Task: estimate the DFT (LDA) result for CuRh (space group No. 187).
Answer: volume 12.4 Å³ per atom

Q: What does DFT-PBE give for a nanosheet of W2S3Se (remark: doubtful)?
A: The ionization potential is 5.75 eV.

Task: estimate the PET-OMat-S (machine-learned potential) result for Al2Cu4NbTi (space group No. 123).
Answer: volume 13.9 Å³ per atom

Q: What does GFN1-xTB (tight binding) give for WMoS2Se2 (space group P-6m2) (+1% biaxial strain in the (0001) plane) (remark: doubtful: it relaxed to a cell whose proportions differ from the given one's by over 8%; without LO-TO splitting)?
A: The top optical phonon is 392 cm⁻¹.

Q: What does PET-OMat-S (machine-learned potential) give for PbLi2NP (space group No. 123) (remark: without LO-TO splitting)?
A: The top optical phonon is 576 cm⁻¹.

Q: What does DFT-PBEsol give for NbKO3 (space group No. 99) (uniaxially strained by +1.6% along [100])?
A: The calculated smallest direct gap is 2.326 eV.

Task: estimate the DFT-HSE06 result for Cu4OS (space group No. 215) (+2% strain along the [111] axis, no transverse cell relaxation).
Answer: calculated smallest direct gap 2.464 eV

Q: What does DFT-PBE give for TiSnC2 (space group No. 166) (remark: doubtful: it includes the strain energy of another functional's geometry)?
A: The energy of formation is 0.45 eV per atom.